First-principles data

ZrNi₆Si₆ (P6/mmm, hexagonal) (+0.75% [0001] uniaxial strain) was studied in r²SCAN, where its unit cell dimension a equals 4.904 Å, its unit cell dimension c equals 7.580 Å, its calculated density equals 6.436 g/cm³, its average nearest-neighbour interatomic distance equals 2.378 Å, its min. Zr–1NN distance equals 2.614 Å and its first-shell Zr bond distance (max.) equals 3.106 Å. MnFe₂Co (P2/m, monoclinic) ((001) biaxial strain, ε∥ = +2%, ε⊥ = 0) was studied in r²SCAN, where its net magnetic moment μ equals 2.63 μ_B/atom. Within PW91, MnPd2Sb (P4/mmm) (spins ferromagnetic) (remark: doubtful: it includes the strain energy of another functional's geometry) is found to have an E_f of -0.27 eV atom⁻¹. ScInN₂ (Pmn2₁, orthorhombic) (+1.6% [001] uniaxial strain) was studied in r²SCAN, where its static dielectric constant κ equals 11.8. Cd4S3Se (P3m1) was studied in DFT-LDA, where its computed electronic band gap equals 0.60 eV. Within r²SCAN, HfWSi₄ (Cmmm, orthorhombic) is found to have a V/N of 14.6 Å^3/atom. Within GGA-PBEsol, TaTiWMo (Pmmn, orthorhombic) (+1.5% [100] uniaxial strain) is found to have an average DOS within approximately ±0.2 eV of the Fermi level of 0.986 states/eV per atom, an elastic strain energy of 2.358 meV atom⁻¹ and a σ (uniaxial, tension positive) of 3.252 GPa. CoNiF₄ (Cmmm, orthorhombic) was studied in GGA-PBE, where its min. optical phonon freq. at Γ (imag. as negative) equals 80.37 cm^-1.